compound & space group & system & theory & remark & result \\
\hline
Rb₂PtTe₂ & Immm & - & r2SCAN & - & computed smallest valence-to-conduction band gap at the same k-point 1.616 eV \\
AgSiSb & R3m & - & QSGW & - & computed E_gap 1.31 eV \\
TlNbOBr₄ & C2 & under 1 GPa pressure & HSE06 & - & computed E_gap 1.66 eV \\
MgTiRhIn & F4̄3m & - & LDA (VWN) & - & electron band mass 1.17 m_0 \\
In₅GaAs₂Sb₄ & C2 & biaxial ε_∥ = +3%, (001) plane & HSE06 & - & computed E_gap 0.00 eV \\
BaPdSiGe2 & I4mm & - & r2SCAN & - & volume 21.1 Å³/atom \\
Pt₂CdCu & P4mm & cell parameters taken from Pt₂AuCu & r2SCAN+rVV10 & - & DOS near E_F (about ±0.2 eV) 0.431 states/eV per atom; average v_F 7.622 10⁵ m/s \\
RuRh₂Zn & Cmmm & - & r2SCAN & - & bulk modulus B 247 GPa \\
CaYIr₄ & F4̄3m & biaxial ε_∥ = +3%, (001) plane & PET-OMat-S (machine-learned potential) & without LO-TO splitting & highest-frequency Γ mode without LO–TO splitting 214 cm⁻¹ \\
Zr₂GaN & R3m & - & MACE-MPA-0 (machine-learned potential) & - & volume 16.2 Å³/atom \\
CaZnAl & P6̄2m & - & r2SCAN & - & ρ(300 K) 20.9 μΩ-cm \\
Ba₂AuP & R3̄m & - & vdW-DF3-opt1 & doubtful: it includes the strain energy of another functional's geometry & heat of formation -0.91 eV/atom \\